DFT results

Crystal	Case	Method	Remark	Result
amorphous Ga-Zn oxide (Ga:Zn = 2:1)	Zn atom (neighbours O at 1.95, 1.96, 2.03 and 2.46 Å; nearest metal Zn at 3.01 Å; 2.07 Å from the defect) at an O vacancy with one H 3.0 Å away (charge 0; as H on metal; the missing O was bonded to 2 Ga and 2 Zn; the metals nearest to the vacant site are Ga at 1.9 Å, Zn at 2.1 Å, Ga at 2.1 Å, Zn at 3.2 Å and Ga at 3.2 Å)	LAK on r2SCAN geometries	a learned potential made the glass; this form is never the stable one in HSE06	s-orbital spin population in the atom's PAW sphere 0.010 electrons; spin-up minus spin-down p occupancy of the atom's PAW sphere 0.011 electrons; d component of the site-projected spin magnetisation (PAW sphere) 0.007 electrons
amorphous In-Ga-Zn-O (In:Ga:Zn = 1:1:2)	In atom (neighbours O at 2.05, 2.11, 2.11, 2.12 and 2.13 Å; nearest metal Zn at 2.94 Å; 5.02 Å from the defect) at an O vacancy with one H 3.4 Å away (charge 0; as H on metal; the missing O was bonded to 2 Ga and 1 Zn; the metals nearest to the vacant site are Ga at 1.3 Å, Ga at 2.0 Å, Zn at 2.6 Å, Zn at 3.1 Å and Zn at 3.4 Å)	LAK on r2SCAN geometries	a learned potential made the glass; this form is never the stable one in HSE06	s-orbital spin population in the atom's PAW sphere 0.003 electrons; spin-up minus spin-down p occupancy of the atom's PAW sphere 0.003 electrons; d component of the site-projected spin magnetisation (PAW sphere) 0.001 electrons
amorphous In-Ga-Zn oxide (In:Ga:Zn = 4:2:3)	H atom (neighbours Ga at 1.68 Å (which has 2 O), Zn at 1.91 Å (4 O); nearest O at 2.64 and 2.94 Å) at an O vacancy holding one H (charge 0; as H on metal; the missing O was bonded to 1 In, 1 Ga and 1 Zn; nearest metals Ga at 2.1 Å, Zn at 2.2 Å, In at 2.5 Å, Zn at 3.0 Å and Zn at 3.5 Å)	HSE06 on r2SCAN geometries	a learned potential made the glass; it may ionize in a larger cell; this form is never the stable one in HSE06	s-orbital spin population in the atom's PAW sphere 0.023 electrons
reduced-density amorphous InGaZnO4 (ρ = 5.24 g cm⁻³)	O atom (neighbours Ga at 1.88 Å (which has 4 O), Ga at 1.96 Å (3 O), Zn at 2.02 Å (4 O), Zn at 2.20 Å (4 O); 3.05 Å from the defect) at an O vacancy holding one H (charge 0; as H on metal; the missing O was bonded to 2 Ga and 1 Zn; nearest metals Zn at 1.6 Å, Ga at 1.9 Å, Ga at 2.7 Å, Zn at 2.8 Å and Zn at 3.6 Å)	HSE06 on r2SCAN geometries	a learned potential made the glass; this form is never the stable one in HSE06	s-orbital spin population in the atom's PAW sphere 0.008 electrons; spin-up minus spin-down p occupancy of the atom's PAW sphere 0.049 electrons
a-In-Ga-O (cation ratio In:Ga = 3:1)	O atom (neighbours Ga at 1.82 Å (which has 3 O), In at 2.19 Å (6 O), In at 2.24 Å (6 O), In at 2.56 Å (6 O); 2.87 Å from the defect) at an O vacancy (charge +1; the missing O was bonded to 2 In and 1 Ga; nearest metals Ga at 1.7 Å, In at 2.3 Å, In at 2.4 Å, In at 3.1 Å and Ga at 3.5 Å)	r²SCAN	a learned potential made the glass; this form is never the stable one in HSE06	s-orbital spin population in the atom's PAW sphere 0.004 electrons; spin-up minus spin-down p occupancy of the atom's PAW sphere 0.064 electrons
amorphous In-Ga-Zn-O (In:Ga:Zn = 2:1:2)	O atom (neighbours Zn at 1.98 Å (which has 4 O), In at 2.11 Å (6 O), In at 2.14 Å (3 O); 3.4 Å from the defect) at an O vacancy holding one H (charge 0; as H on metal; the missing O was bonded to 2 In and 1 Ga; nearest metals Ga at 1.6 Å, In at 1.7 Å, Ga at 3.3 Å, In at 3.4 Å and Zn at 3.5 Å)	r²SCAN	a learned potential made the glass; it may ionize in a larger cell; this form is never the stable one in HSE06	s-orbital spin population in the atom's PAW sphere 0.004 electrons; spin-up minus spin-down p occupancy of the atom's PAW sphere 0.063 electrons
amorphous Ga2O3	O atom (neighbours Ga at 1.85 Å (which has 4 O), Ga at 1.85 Å (4 O), Ga at 1.92 Å (3 O); 3.68 Å from the defect) at an O vacancy holding one H (charge 0; as H on metal; the missing O was bonded to 3 Ga; nearest metals Ga at 1.8 Å, Ga at 2.3 Å, Ga at 2.8 Å, Ga at 3.1 Å and Ga at 3.6 Å)	r²SCAN	a learned potential made the glass; this form is never the stable one in HSE06	s-orbital spin population in the atom's PAW sphere 0.018 electrons; spin-up minus spin-down p occupancy of the atom's PAW sphere 0.049 electrons
a-Ga-Zn-O (cation ratio Ga:Zn = 5:1)	Ga atom (neighbours O at 1.85, 1.85, 1.86 and 1.92 Å; nearest metal Ga at 3.00 Å; 2.15 Å from the defect) at an O vacancy with one H 2.3 Å away (charge 0; as H on metal; the missing O was bonded to 3 Ga; the metals nearest to the vacant site are Ga at 1.8 Å, Ga at 2.0 Å, Ga at 2.2 Å, Ga at 3.1 Å and Zn at 3.4 Å)	HSE06 on r2SCAN geometries	a learned potential made the glass; this form is never the stable one in HSE06	s-orbital spin population in the atom's PAW sphere 0.002 electrons; spin-up minus spin-down p occupancy of the atom's PAW sphere 0.010 electrons; d component of the site-projected spin magnetisation (PAW sphere) 0.008 electrons
amorphous In-Ga-Zn-O (In:Ga:Zn = 2:3:1)	O atom (neighbours Ga at 1.80 Å (which has 3 O), Ga at 1.81 Å (4 O); 3.23 Å from the defect) at an O vacancy holding one H (charge 0; as H on metal; the missing O was bonded to 2 In, 1 Ga and 1 Zn; nearest metals In at 2.0 Å, Zn at 2.2 Å, Ga at 2.4 Å, In at 2.9 Å and Ga at 3.5 Å)	HSE06 on r2SCAN geometries	a learned potential made the glass; it may ionize in a larger cell; this form is never the stable one in HSE06	s-orbital spin population in the atom's PAW sphere 0.003 electrons; spin-up minus spin-down p occupancy of the atom's PAW sphere 0.046 electrons
amorphous In-Ga-Zn-O (In:Ga:Zn = 3:1:1)	Zn atom (neighbours O at 1.94, 1.99 and 2.00 Å; H at 1.74 Å; nearest metal In at 2.85 Å; 1.74 Å from the defect) at an O vacancy holding one H (charge 0; as H on metal; the missing O was bonded to 2 In and 1 Zn; nearest metals In at 1.9 Å, Zn at 2.0 Å, In at 2.5 Å, Ga at 3.3 Å and In at 3.5 Å)	HSE06 on r2SCAN geometries	a learned potential made the glass; it may ionize in a larger cell; this form is never the stable one in HSE06	s-orbital spin population in the atom's PAW sphere 0.000 electrons; spin-up minus spin-down p occupancy of the atom's PAW sphere 0.008 electrons; d component of the site-projected spin magnetisation (PAW sphere) 0.011 electrons
a-In-Zn-O (cation ratio In:Zn = 1:5)	O atom (neighbours Zn at 1.97 Å (which has 3 O), Zn at 1.97 Å (4 O), In at 2.21 Å (6 O), Zn at 2.23 Å (5 O); 3.24 Å from the defect) at an O vacancy with one H 2.1 Å away (charge 0; as H on metal; the missing O was bonded to 4 Zn; the metals nearest to the vacant site are Zn at 1.9 Å, Zn at 2.0 Å, Zn at 2.1 Å, Zn at 2.4 Å and Zn at 2.7 Å)	r²SCAN	a learned potential made the glass; it may ionize in a larger cell; this form is never the stable one in HSE06	s-orbital spin population in the atom's PAW sphere 0.004 electrons; spin-up minus spin-down p occupancy of the atom's PAW sphere 0.029 electrons
amorphous In-Ga-Zn oxide (In:Ga:Zn = 1:4:1)	In atom (neighbours O at 2.11, 2.20, 2.22, 2.25, 2.28 and 2.29 Å; nearest metal Ga at 3.28 Å; 6.25 Å from the defect) at an O vacancy with one H 4.3 Å away (charge 0; as H on metal; the missing O was bonded to 3 Ga; the metals nearest to the vacant site are Ga at 1.7 Å, Zn at 2.0 Å, In at 2.1 Å, Ga at 3.1 Å and Zn at 3.4 Å)	LAK on r2SCAN geometries	a learned potential made the glass; this form is never the stable one in HSE06	s-orbital spin population in the atom's PAW sphere 0.001 electrons; spin-up minus spin-down p occupancy of the atom's PAW sphere 0.000 electrons; d component of the site-projected spin magnetisation (PAW sphere) 0.000 electrons
a-Ga-Zn-O (cation ratio Ga:Zn = 1:1)	O atom (neighbours Ga at 1.91 Å (which has 4 O), Ga at 1.94 Å (4 O), Zn at 2.03 Å (4 O), Zn at 2.19 Å (3 O); 3.31 Å from the defect) at an O vacancy holding one H (charge 0; as H on metal; the missing O was bonded to 1 Ga and 3 Zn; nearest metals Zn at 1.7 Å, Zn at 2.0 Å, Ga at 2.2 Å, Zn at 2.7 Å and Zn at 3.0 Å)	HSE06 on r2SCAN geometries	a learned potential made the glass; it may ionize in a larger cell; this form is never the stable one in HSE06	s-orbital spin population in the atom's PAW sphere 0.007 electrons; spin-up minus spin-down p occupancy of the atom's PAW sphere 0.034 electrons
a-Ga-Zn-O (cation ratio Ga:Zn = 1:5)	Zn atom (neighbours O at 1.91, 1.92 and 1.98 Å; nearest metal Zn at 2.60 Å; 1.93 Å from the defect) at an O vacancy holding one H (charge 0; as H on metal; the missing O was bonded to 4 Zn; nearest metals Zn at 1.9 Å, Zn at 1.9 Å, Zn at 2.2 Å, Zn at 2.7 Å and Zn at 2.9 Å)	HSE06 on r2SCAN geometries	a learned potential made the glass; it may ionize in a larger cell; this form is never the stable one in HSE06	s-orbital spin population in the atom's PAW sphere 0.055 electrons; spin-up minus spin-down p occupancy of the atom's PAW sphere 0.051 electrons; d component of the site-projected spin magnetisation (PAW sphere) 0.013 electrons
a-Ga-Zn-O (cation ratio Ga:Zn = 1:2)	Zn atom (neighbours O at 1.96, 2.07 and 2.09 Å; H at 1.82 Å; nearest metal Zn at 2.66 Å; 1.48 Å from the defect) at an O vacancy holding one H (charge 0; as H on metal; the missing O was bonded to 4 Zn; nearest metals Zn at 1.5 Å, Zn at 1.6 Å, Zn at 1.8 Å, Zn at 2.4 Å and Zn at 3.5 Å)	HSE06 on r2SCAN geometries	a learned potential made the glass; this form is never the stable one in HSE06	s-orbital spin population in the atom's PAW sphere 0.019 electrons; spin-up minus spin-down p occupancy of the atom's PAW sphere 0.036 electrons; d component of the site-projected spin magnetisation (PAW sphere) 0.022 electrons